We ran PET-OMAD-S (machine-learned potential) on an In substitutional on Pd (InPd) (next to 8 Zr) in ordered Hf₀.₅Zr₁.₅Pd (P4mm, #99) (1 in 8) and found that its energy of substitution is 1.1 eV.

We ran HSE06 on a Ru substitutional on Ti (RuTi) in MAX-phase Ti₂GaC (1 in 16) and found that its density of states N(E) averaged over approximately E_F ± 0.4 eV is 0.321 states/eV per atom.

When the K₂LiScCl₆(100) surface (I4/m, #87) (6.9 Å film) is calculated with PBEsol, the calculated bandgap is 3.9 eV.

We ran r2SCAN on SnGe₄Si₇ (P3m1, #156) and found that its a-axis lattice constant is 3.962 angstrom and its unit cell dimension c is 19.43 angstrom.